First-principles data

Within HSE06 ΔSCF, a Si atom (bonded to 1 H at 1.46 Å and 3 O at 1.62 to 1.64 Å; bonded to the added H; 1.9 Å into the amorphous SiO2 from the interface) at a regular Si-Si bond with added H (charge 0; spin moment 1 μB; 0.5 Å into the Si from the interface) in a stack of SiO₂/Si(001) stack (structure 3) (remark: atoms' shifts narrowly missed their lab check; one small model of the interface; the mean of any spin-split line; the passivant doesn't stay bonded at the defect; the named bond stays whole, and another breaks; the frozen core made Si's shifts 12% too large in test molecules; includes this model's interface dipole) is found to have a Si 2p CLS vs. the average BE inside defect-free Si of 3.27 eV.

A Si atom (bonded to 1 O at 1.71 Å and 2 Si at 2.45 Å; 0.0 Å from the defect's centre; at the Si/SiO2 interface at the channel's lower face) at a Si dangling bond (backed by two Si and one O) (charge -1; at the Si/SiO2 interface at the channel's lower face) in a stack of HfO2/nitrided SiO2 on Si(001) was studied in PBEsol ΔSCF on HSE06 geometries (remark: atoms' shifts narrowly missed their lab check; one small model of the interface; the frozen core made Si's shifts 12% too large in test molecules), where its Si 2p CLS vs. the average BE inside defect-free Si equals -0.28 eV, its Si 2p initial-state shift with respect to the average binding energy in the interior of the silicon without the defect equals -0.59 eV and its contribution of final-state effects to ΔEB(Si 2p), measured from the mean EB inside the Si without the defect equals 0.31 eV.

A Si atom (bonded to 4 O at 1.59 to 1.62 Å; 4.0 Å into the amorphous SiO2 from the interface) in a stack of SiO2 on 3C-SiC(001) was studied in PBEsol ΔSCF on HSE06 geometries (remark: atoms' shifts narrowly missed their lab check; one small model of the interface; the frozen core made Si's shifts 12% too large in test molecules; includes this model's interface dipole), where its core-level Si 2p binding-energy shift (relative to the mean line inside the 3C-SiC) equals 2.17 eV, its initial-state part of the Si 2p shift (relative to the mean line inside the 3C-SiC) equals 0.56 eV and its final-state (screening) part of the Si 2p shift (relative to the mean line inside the 3C-SiC) equals 1.61 eV.

Substitutional Al complexed with an interstitial H atom in diamond cubic Si [Fd-3m, No. 227] (charge 0, atom: Si with 3 Si at 2.34 to 2.35 Å and 1 Al at 2.38 Å, 2.4 Å from the defect) was studied in r2SCAN ΔSCF (remark: such values missed their lab check; one k-point can split like atoms by about 0.3 eV; the frozen core may make Si's shifts 10 to 20% too large), where its Si 2p core-electron binding energy shift (ΔCEBE) relative to the pristine lattice equals -0.46 eV, its initial-state term of ΔEB(Si 2p) (defective minus perfect crystal) equals -0.47 eV and its final-state relaxation contribution to the Si 2p BE shift from the perfect-lattice value equals 0.01 eV.